## Ag3Cu3Ta2Te8 (space group R3m), temperature: 300
Boltzmann equation in PET-MAD, on a structure that the potential relaxed and DFT didn't results
off-diagonal share of the lattice thermal conductivity at 300 K in an MLIP-based BTE calculation: 6.45 %
relative weight of the four-phonon channel in the scattering of phonons that carry heat, from MLIP-based Boltzmann transport at 300 K: 26.8 %
cutoff MFP giving half of the total lattice thermal conductivity at 300 K by the BTE with a machine-learned force field: 48.6 nm
lattice thermal conductivity κ_a at 300 K (Boltzmann transport, ML potential): 1.12 W/(m·K)
κ_lat along the b axis at 300 K from the phonon Boltzmann equation with a machine-learned potential: 1.12 W/(m·K)
κ_L along c at 300 K (MLIP-BTE): 1.42 W/(m·K)

## Zr2Nb6In (space group I4/mmm)
DFT (r2SCAN) results
density: 8.07 g/cm^3
energy above the convex hull of competing phases: 36 meV atom⁻¹
cohesive energy E_c: 5.90 eV atom⁻¹
density of states at the Fermi level: 1.20 per eV per atom

## orthorhombic perovskite calcium iridate
r2SCAN, for the best-conducting or the mean polarisation results
energy ħω_pl of the lowest plasma resonance (highest-conductivity or mean polarisation): 1.33 eV

## Ba4CaCo2N4 (space group P21/c)
hybrid DFT (HSE06) results
calculated VBM–CBM gap: 0.9 eV

## Sc3SiSe2 (space group Immm)
r2SCAN+rVV10 results
ΔH_f: -1.6 eV atom⁻¹

## CaPt2SnO6 (space group P2/m), temperature: 300
hybrid DFT (HSE06) results
lattice thermal conductivity along the most conductive direction at 300 K from the Boltzmann transport equation with HSE06: 33.31 W/(m·K)
average isotopically pure lattice thermal conductivity at 300 K (BTE, HSE06): 30.84 W/(m·K)
fraction of the scattering of heat-carrying phonons arising from four-phonon (4ph) processes in an HSE06 Boltzmann transport calculation at 300 K: 4.3 %
mean free path above which phonons carry half of the heat at 300 K (Boltzmann transport, HSE06): 168.3 nm
lattice thermal conductivity κ_a at 300 K (Boltzmann transport, HSE06 hybrid functional): 27.13 W/(m·K)
κ_ph,b (300 K, HSE06 BTE): 33.31 W/(m·K)

## Hf3Be4C5 (space group R-3m)
isotropic Eliashberg theory in r2SCAN results
r2SCAN superconducting transition temperature from isotropic Eliashberg theory: 0.0 K

## AlSnF5 (space group P212121)
HSE06, on the structure from r2SCAN results
optical dielectric constant ε_∞ calculated with HSE06: 2.49

## Ba3Al2Ge4 (space group P31m)
DFT (r2SCAN) results
density: 4.94 g/cm^3
energy above the convex hull of competing phases: 49 meV atom⁻¹
cohesive energy E_c: 3.76 eV atom⁻¹
density of states at the Fermi level: 0.44 per eV per atom

## ZnAlIrO4 (space group Imma)
DFT (r2SCAN) results
incompressibility: 203 GPa

## Pd5B (space group P21/c)
DFT (r2SCAN) results
magnetization M: 0.0 μB per atom

## GaAl4As5 (space group R3m)
hybrid DFT (HSE06) results
calculated VBM–CBM gap: 2.1 eV

## HfGeSe3 (space group R3m)
r2SCAN+rVV10 results
calculated VBM–CBM gap: 0.0 eV

## ZrSn2Se4 (space group Pbam)
r2SCAN+rVV10 results
ΔH_f: -0.9 eV atom⁻¹

## In2GaSiS3 (space group P-3m1)
HSE06+D3 results
calculated VBM–CBM gap: 1.6 eV

## Cs3AlBi2(001) surface (space group Pbca)
r2SCAN+rVV10 results
surface energy γ: 0.2 J m-2

## Mg2ZrAlB8 (space group P2/m)
DFT (r2SCAN) results
magnetization M: 0.0 μB per atom

## boron nitride (space group F-43m), temperature: 300, grain: 20
r2SCAN+rVV10 results
LTC in the direction of easiest heat flow at 300 K from the phonon Boltzmann equation at the r2SCAN level: 867.82 W/(m·K)
isotopically pure average lattice thermal conductivity at 300 K (r2SCAN, BTE): 1913.18 W/(m·K)
four-phonon scattering rate of heat-carrying phonons normalized to their total rate at 300 K (Boltzmann equation, r2SCAN functional): 1.0 %
phonon mean free path at 50% cumulative lattice thermal conductivity at 300 K (BTE, r2SCAN): 324.8 nm
κ_L along a at 300 K (BTE, r2SCAN): 867.82 W/(m·K)
b-axis lattice thermal conductivity at 300 K from the Boltzmann transport equation with r2SCAN: 867.82 W/(m·K)
experiment: thermal conductivity = 740 W/(m K) (cubic, 296 K)

## LiIn2Al3S8 (space group Imm2)
r2SCAN+rVV10 results
magnetization M: 0.0 μB per atom

## beryllium chromite (space group Fd-3m), temperature: 300
Boltzmann equation in PET-OMat, on a structure that the potential relaxed and DFT didn't results
average phonon broadening relative to mode frequency at 300 K from the BTE with a machine-learning force field: 0.53 %
off-diagonal share of the lattice thermal conductivity at 300 K in an MLIP-based BTE calculation: 2.11 %
relative weight of the four-phonon channel in the scattering of phonons that carry heat, from MLIP-based Boltzmann transport at 300 K: 3.3 %
cutoff MFP giving half of the total lattice thermal conductivity at 300 K by the BTE with a machine-learned force field: 64.6 nm

## CdBiSb (space group P1)
r2SCAN+rVV10 results
magnetization M: 0.0 μB per atom

## Rb4Pd2PoSe2S (space group Pmma)
hybrid DFT (HSE06) results
calculated VBM–CBM gap: 1.2 eV

## KSc4B4O2N (space group P-3m1)
DFT (r2SCAN) results
magnetization M: 0.0 μB per atom

## FeAl(BO3)2 (space group R32)
Boltzmann equation in r2SCAN+U results
κ_C/(κ_P + κ_C) at T = 300 K (r2SCAN+U phonon BTE): 3.00 %
average frequency-normalised phonon broadening at 300 K from r2SCAN+U Boltzmann transport calculations: 0.80 %

## CsMoOBr2F3(100) surface (space group C2/m)
r2SCAN+rVV10 results
remark: perhaps lowered by a distortion
surface energy γ: 0.1 J m-2

## ZrNb3O(001) surface (space group P4/nmm)
DFT (r2SCAN) results
surface energy γ: 0.9 J m-2

## MgNiO2 (space group R-3m)
r2SCANh results
calculated lowest direct bandgap: 4.74 eV
density: 5.24 g/cm^3
energy above the convex hull of competing phases: 13 meV atom⁻¹

## KNaLiP7 (space group P212121)
hybrid DFT (HSE06) results
calculated lowest direct bandgap: 2.94 eV

## BiSbTe4 (space group Cm)
r2SCAN+rVV10 results
magnetization M: 0.0 μB per atom

## SnBrF (space group P212121)
DFT (r2SCAN) results
shear modulus μ: 8 GPa
modulus of elasticity: 19 GPa

## KLiSn2Te3 (space group P63mc)
r2SCANh results
calculated VBM–CBM gap: 1.6 eV

## K2GeCl4 (space group Pnma)
a learned potential, harmonic, on a structure that the potential relaxed and DFT didn't results
lowest zone-center optical phonon frequency (MLIP, imaginary shown as negative): -34 cm⁻¹
ML-potential frequency of the top Gamma-point phonon excluding the LO shift: 323 cm⁻¹
lowest cell-doubling zone-boundary phonon frequency (MLIP, imaginary modes shown as negative): -33 cm⁻¹
MLIP minimum phonon frequency ω_min (negative if imaginary, otherwise 0): -34 cm⁻¹
phonon ω_max (MLIP): 323 cm⁻¹